Calculations on the initial uptake of tricarbonyl(trimethylenemethane)ruthenium after the inhibitor acetylacetone (enol) (100 Pa; a layer with a one-molecule gap in each cell wherever it stays) on bare Ru(0001) versus methylated amorphous SiO2 (a model of SiOCH), with 2.8 Si-CH3 and 1.4 OH per nm² (precursor at 10 Pa) with transition-state theory on rev-vdW-DF2//r2SCAN+rVV10 (no better than guessing on published processes) (remark: this method missed its lab check on sticking probabilities; first steps on ideal surfaces, not a film's selectivity; one patch of a glass that a learned potential made; the slab may have a lower form; this approach missed its lab check on selectivity; uptake on Ru(0001) is rough; uptake on SiOCH may be too low) yield an orders of magnitude by which uptake on Ru(0001) is faster than on SiOCH at 150 °C of 10.1.